Computed values

Within r2SCAN meta-GGA, a (11-20)-oriented slab of La2Al2Se (about 9 Å thick, orientation given in the ordered crystal's axes, with yttrium in place of the outermost lanthanum) is found to have a work function of 3.9 eV.
A neutral S vacancy (next to 1 Cd, 2 Mg and 1 Zn) in MgCdZnS3 (Cm) (36-atom cell, from the pure elements) was studied in HSE06 hybrid DFT (remark: doubtful: it includes the strain energy of another functional's geometry), where its formation energy equals 3.7 eV.
A neutral Sc vacancy defect (Vac_Sc) in ScFe4Si2 (#136) (28-site supercell, all Δμ = 0 relative to the elemental phases) was studied in MACE-MPA-0 (machine-learned potential), where its formation energy equals 3.8 eV.
AgPbI3 (Cmc21) was studied in r²SCAN+D3(BJ), where its volume equals 40 Å³/atom.
Within OFR2, the (100) surface of Nb3Rh7 (C2/m) (6.9 Å film) is found to have a work function of 3.9 eV.
A neutral Ru vacancy in Zr3RuFe2 (P4/mmm) (24-atom cell) was studied in PBEsol+DMFT, where its largest lasting moment of a d shell in the paramagnet equals 0.405 μB and its largest instantaneous moment of a d shell equals 1.732 μB.
Within TM, a neutral H interstitial (H_i) in YSc2PtGa3Ge2 (#38) (simulation box of 36 atoms) is found to have a density of states within about 0.4 eV of the Fermi level of 0.405 states/eV per atom.
MgAu6Ge (#123) was studied in r2SCAN meta-GGA, where its density of states within about 0.4 eV of the Fermi level equals 0.338 states/eV per atom.
Within BEEF-vdW, a neutral Ru-on-Hf antisite in HfRuNiSi2 (I-4m2) (25-atom cell, from the pure elements) (remark: doubtful: it includes the strain energy of another functional's geometry) is found to have a formation energy of 2.8 eV.
The (110) surface of PrCrO4 (I41/amd) (5.1 Å film) was studied in PBEsol+SOC, where its density of states within about 0.2 eV of the Fermi level equals 1.158 states/eV per atom, its largest spin moment on one atom equals 1.826 μB and its largest orbital moment on one atom, in size equals 1.257 μB.
MnFeCo6Ga4 (#139) was studied in PET-OMat-S (machine-learned potential), where its shear modulus (Hill average) equals 76.66 GPa, its Young's modulus (Hill average) equals 199.6 GPa, its highest zone-centre vibration of the computed cell equals 289.3 cm⁻¹, its energy of mixing from FeCo3Ga2 and MnCo3Ga2 in the P4/mmm structure equals -2.694 meV/atom, its Poisson's ratio (Hill average) equals 0.302 and its longitudinal speed of sound in a polycrystal equals 5.584 km/s.
Within rVV10, a 2D form of nickel dioxide (#186) (4-layer stack) (remark: doubtful: two programs disagree under rVV10) is found to have a hole mass (harmonic mean over directions) of 2.902 m_e.